Calculated properties

r²SCAN gives the recoil ejection of SiH2 from the surface of HCl-modified H:Si(100)-(2×1) (1.7 added HCl/nm², originally one H per dimer atom) (SiH2 recoiling as a unit along the outward normal, bound to the surface by 2 Si–Si bonds, its Si initially 1.82 Å below the uppermost atom, 1.18 nm² supercell at 0 K) a mean length of its Si-Si bonds to the surface (before the kick) of 2.35 Å, a mean Si-H bond length within the group (before the kick) of 1.48 Å and a net Bader charge on the group before the kick of 0.02 e.